First-principles data

crystal & system & method & remark & result \\
\hline
free-standing (001) slab of antipolar orthorhombic (Pbca) HfO$_{2}$ with 6 cation layers & -1.5% biaxially strained bare slab, indexed to a 10.0 × 5.2 × 5.0 Å cell & LDA on r2SCAN+rVV10 geometries & not checked against measurements & surface formation energy (mean of both faces, relative to the equally strained crystal) 2.1 J/m^2; relative energy (unstrained monoclinic P21/c bulk taken as zero) 575.0 meV per cation; excess energy of the equally strained parent bulk over the zero-strain bulk monoclinic polymorph (P21/c) 31.0 meV per cation; absolute value of the vacuum-level discontinuity across the film 0.00 eV \\
free-standing (100) slab of antipolar orthorhombic (Pbca) Hf$_{0.5}$Zr$_{0.5}$O$_{2}$ with 4 cation layers & indices based on a 10.0 × 5.2 × 5.1 Å unit cell, layered Hf/Zr ordering, bare surfaces & HSE06 on r2SCAN+rVV10 geometries & not checked against measurements & surface formation energy (mean of both faces) 1.8 J/m^2; E − E(bulk monoclinic P21/c) 815.5 meV per cation; bulk energy of the parent phase with respect to monoclinic P21/c bulk 55.4 meV per cation; absolute value of the vacuum-level discontinuity across the film 0.00 eV \\
a free-standing (010) film of 5 cation layers cut from antipolar orthorhombic (Pbca) ZrO2 & indexed on a 10.1 × 5.3 × 5.1 Å cell, bare & LDA on r2SCAN+rVV10 geometries & not checked against measurements & surface formation energy (mean of both faces) 1.8 J/m^2; E − E(bulk monoclinic P21/c) 602.7 meV per cation; bulk energy of the parent phase with respect to monoclinic P21/c bulk 26.4 meV per cation; absolute value of the vacuum-level discontinuity across the film 0.00 eV \\